1. a-InGaZnO4 obtained at a quenching rate of 3 K ps⁻¹, In atom (with a share of the trapped electrons; neighbours O at 2.05, 2.20 and 2.29 Å; H at 1.79 Å; nearest metal In at 2.85 Å; 1.79 Å from the defect) at an O vacancy holding one H (charge -1; as H on metal; the missing O was bonded to 3 In; nearest metals In at 1.9 Å, In at 1.9 Å, In at 2.0 Å, Zn at 2.9 Å and Ga at 3.5 Å): r2SCAN meta-GGA (remark: such values missed their lab check, which had only other elements; a learned potential made the glass; metals trap two of the electrons, and in HSE06 such forms are almost never as stable as charge +1; includes a lasting rearrangement of the glass) C_Q (e²qQ/h) of ¹¹⁵In 208 MHz, EFG asymmetry parameter η 0.71